{"compound": "La7Tl3N2", "space_group": "Cmmm, orthorhombic", "method": "DFT-r2SCAN", "density ρ [g/cc]": 8.04, "energy above the lowest-energy combination of other phases [meV per atom]": 38, "atomisation energy per atom [eV per atom]": 4.49, "density of states at the Fermi level [per eV per atom]": 0.73}
{"compound": "Sc32OsSb31", "space_group": "Im-3m, cubic", "method": "DFT-PBEsol", "E_form [eV per atom]": -0.65}
{"compound": "Y3GaTe2", "space_group": "Immm, orthorhombic", "method": "r²SCAN+rVV10", "E_form [eV per atom]": -1.34}
{"compound": "BaLa2MgO5", "space_group": "I4/mcm, tetragonal", "method": "G0W0 with the Bethe-Salpeter equation (from r²SCAN)", "calculated optical bandgap at the G0W0/BSE level [eV]": 5.30, "lowest G₀W₀-BSE excitation energy at Q = 0 [eV]": 5.31, "calculated exciton binding energy included in the optical gap [eV]": 0.52}